Computed values

HSE06 ΔSCF run on nitrided SiO2 on the (0001) and (000-1) faces of 4H-SiC, Si atom (bonded to 3 C at 1.97 to 2.01 Å; 3.0 Å from the defect's centre; 0.5 Å into the 4H-SiC from the interface at the Si face (0001) of 4H-SiC) at an O vacancy with added H (charge -1; 1.6 Å into the amorphous SiO2 from the interface at the Si face (0001) of 4H-SiC) in a stack (remark: atoms' shifts narrowly missed their lab check; one small model of the interface; a lower structure may be missing; the frozen core made Si's shifts 12% too large in test molecules) finished: Si 2p CLS vs. the mean BE inside defect-free 4H-SiC = -2.26 eV